Q: What does HSE give for the (0001) surface of Rh3In4 (space group R-3m) (14.5 Å film) (remark: doubtful: it includes the strain energy of another functional's geometry)?
A: The specific surface energy is 1.06 J/m².

Task: estimate the GGA-PBEsol result for the (11-20) surface plane of MgLaCuP<sub>2</sub> (magnesium lanthanum copper phosphide) (space group P3m1) (4.1-Å-thick slab).
Answer: specific surface energy 0.94 J/m²

Q: What does r2SCAN+SOC give for the (100) surface plane of TiTa<sub>2</sub>NbC<sub>4</sub> (titanium tantalum niobium carbide) (space group I-4m2) (11.0-Å-thick slab) (remark: doubtful: it includes the strain energy of another functional's geometry)?
A: The specific surface energy is 1.74 J/m².

Q: What does GGA-PBEsol give for intermetallic Pt<sub>2</sub>In<sub>3</sub>(0001) surface (space group P-3m1) (11.1-Å-thick slab)?
A: The specific surface energy is 1.02 J/m².

Q: What does r2SCAN+SOC give for Heusler YPd<sub>2</sub>Sn(110) surface (9.5-Å-thick slab)?
A: The specific surface energy is 1.05 J/m².

Task: estimate the TM result for the (100) surface of HfSbTe (space group Immm) (9.6 Å film) (remark: doubtful: it includes the strain energy of another functional's geometry).
Answer: specific surface energy 1.31 J/m²

Q: What does GGA-PBEsol give for intermetallic Zn<sub>3</sub>In(010) surface (space group Cmcm) (12.6-Å-thick slab)?
A: The specific surface energy is 0.48 J/m².

Task: estimate the HSE result for intermetallic MgTi<sub>5</sub>(11-20) surface (space group P-6m2) (8.8-Å-thick slab) (remark: doubtful: it includes the strain energy of another functional's geometry).
Answer: specific surface energy 1.77 J/m²

Task: estimate the HSE result for intermetallic SrCa<sub>4</sub>Ag<sub>2</sub>(100) surface (space group P2<sub>1</sub>/m) (7.7-Å-thick slab) (remark: doubtful: it includes the strain energy of another functional's geometry).
Answer: specific surface energy 0.54 J/m²

Task: estimate the HSE12s result for PdTeSe(010) surface (space group P2<sub>1</sub>/m) (7.8-Å-thick slab) (remark: doubtful: it includes the strain energy of another functional's geometry).
Answer: specific surface energy 0.60 J/m²

Task: estimate the HSE result for intermetallic CrIrGa<sub>2</sub>(110) surface (space group Fm-3m) (6.4-Å-thick slab) (remark: doubtful: it includes the strain energy of another functional's geometry).
Answer: specific surface energy 1.16 J/m²

Q: What does DFT-LDA give for the SrCrMn2F8(0 1 0) surface (space group Cmmm) (11.1 Å film) (remark: not the ground state; doubtful: it includes the strain energy of another functional's geometry)?
A: The specific surface energy is 0.44 J/m².

Q: What does optPBE-vdW give for the (100) surface of InGa3Al2N6 (space group C2) (14.4 Å film) (remark: doubtful: it includes the strain energy of another functional's geometry)?
A: The specific surface energy is 2.13 J/m².

Q: What does r²SCAN give for the (010) surface plane of Ba<sub>3</sub>Cu<sub>2</sub>O<sub>5</sub> (barium copper oxide) (space group Immm) (4.0-Å-thick slab)?
A: The specific surface energy is 0.77 J/m².

Q: What does HISS+SOC give for Mg<sub>2</sub>Pb<sub>3</sub>S<sub>3</sub>Se<sub>2</sub>(11-20) surface (space group R3m) (6.0-Å-thick slab) (remark: doubtful: it includes the strain energy of another functional's geometry)?
A: The specific surface energy is 0.51 J/m².

Task: estimate the HSE result for the (11-20) surface of Na2Nb2Se3S (space group P3m1) (8.7 Å film) (remark: doubtful: it includes the strain energy of another functional's geometry).
Answer: specific surface energy 0.93 J/m²